Crystal, System, Theory, Remark, Interatomic Si-C distance in the activated complex (bond made by the reaction) [Å], "r(Si-O) at the TS, bond broken [Å]", Minimum possible magnitude of the TS imaginary frequency [1/cm]
a-SiO2 with 4.1 F/nm², "etch step (*O)SiF3 + CF3(g) → *O• + SiF3(CF3)(g) (CF3• breaking the last Si-O back bond, from the Si side; once the site has reacted with 2 HF), one Si at the site coordinated before the step to F at 1.56, 1.57 and 1.57 Å and O at 1.60 Å, 1.45 nm² simulation cell", r2SCAN+rVV10, "one patch of a glass that a learned potential made; one site of one small amorphous model; the surface is metastable, as it has a lower form", 2.01, 1.89, 417